DFT results

With DFT-PBEsol, we obtain for AuGa (Pnma) an E_form of -0.26 eV atom⁻¹.
Calculations on a neutral Ga-on-Sr antisite defect (Ga_Sr) in Ag3Ga2Sr (P-1) (24-atom cell, from the pure elements) with DFT-PBEsol yield a formation energy E_f of 2.56 eV.
With DFT (r2SCAN), we obtain for the (010) surface plane of Cu2MnZn6 (C2/m) (3.8 Å film) (remark: not the ground state) a DOS within ~0.2 eV of E_F of 0.458 states/eV per atom and a largest local spin magnetic moment μ_spin of 4.232 μ_B.
With hybrid DFT (HSE06), we obtain for the (101) surface plane of In5ScZr4 (P4/mmm) (9.3 Å film) a WF of 3.64 eV.